Simulation summary

Within optB88-vdW//rev-vdW-DF2, Rh(C<sub>2</sub>H<sub>4</sub>)F<sub>5</sub> on the (111) surface of rhodium (remark: the same calculation in rev-vdW-DF2 missed its lab check; some starts fell apart, so it may be short-lived) is found to have a formation energy ΔE<sub>f</sub> with respect to solid rhodium and gaseous CH<sub>4</sub>, HF and H<sub>2</sub> of 2.87 eV.

CH<sub>2</sub>NCH adsorbed on the (010) surface of NiSi with mixed Ni/Si termination (lattice parameters b < a < c) was studied in r2SCAN+rVV10//rev-vdW-DF2 (remark: the same calculation in rev-vdW-DF2 missed its lab check), where its E<sub>form</sub> (ref. CH<sub>4</sub>(g), NH<sub>3</sub>(g), H<sub>2</sub>(g)) equals 2.00 eV.

interstitial O in amorphous In-Ga-Zn oxide (In:Ga:Zn = 1:1:2) (at a site where it rests at charge 0 as a peroxide ion, with O bonded to Zn at 1.98 Å, In at 2.30 Å, In at 2.33 Å, and O bonded to Zn at 2.05 Å, Zn at 2.30 Å, Fermi level at the conduction band minimum, against ½O2) was studied in HSE06 (remark: a learned potential made the glass; not checked against measurements, and a related check on crystals missed; a single hole may be bound too weakly; one site in one model), where its charged-state formation energy (q = -1) equals -0.12 eV.

A ruthenium interstitial in hexagonal Ru [P6<sub>3</sub>/mmc] (Ru-Ru split interstitial on the Ru site, lowest-energy configuration found) was studied in r2SCAN (remark: not checked against measurements), where its defect formation energy equals 8.15 eV.